[derived from HSE06, and from the study of doping limits (r²SCAN, against HSE06's band edges)] Cu2GeS4Sr (space group P3221): span between the two doping limits = 1.49 eV
[derived from HSE06, and from the study of doping limits (r²SCAN, against HSE06's band edges)] La2O7Sn2 pyrochlore: span between the two doping limits = 3.38 eV
[derived from HSE06, and from the study of doping limits (r²SCAN+rVV10, against HSE06's band edges)] CuIn2LiSe4 (space group I-4): span between the two doping limits = 1.17 eV
[derived from HSE06, and from the study of doping limits (r²SCAN, against HSE06's band edges)] InAlO3 (space group P63/mmc): span between the two doping limits = 3.95 eV
[derived from HSE06, and from the study of doping limits (r²SCAN+rVV10, against HSE06's band edges)] CdPSbSn (space group Cc): span between the two doping limits = 0.95 eV
[derived from HSE06, and from the study of doping limits (r²SCAN+rVV10, against HSE06's band edges)] Cd2ISb (space group I-42d): span between the two doping limits = 0.90 eV
[derived from HSE06, and from the study of doping limits (r²SCAN, against HSE06's band edges)] wurtsalt ZnZrN2 (space group P3m1): span between the two doping limits = 1.02 eV
[derived from HSE06, and from the study of doping limits (r²SCAN+rVV10, against HSE06's band edges)] K2SiTe4Zn (space group I-42m): span between the two doping limits = 1.16 eV
[derived from HSE06, and from the study of doping limits (r²SCAN, against HSE06's band edges)] AsCuIn2S2 (space group I-4m2): span between the two doping limits = 0.90 eV
[derived from HSE06, and from the study of doping limits (r²SCAN+rVV10, against HSE06's band edges)] In5SnSb3Te (space group C2221): span between the two doping limits = 0.21 eV
[derived from HSE06, and from the study of doping limits (r²SCAN, against HSE06's band edges)] Ag2C2O6Zn (space group R-3): span between the two doping limits = 1.43 eV
[derived from HSE06, and from the study of doping limits (r²SCAN, against HSE06's band edges)] B1 NSc: span between the two doping limits = 3.82 eV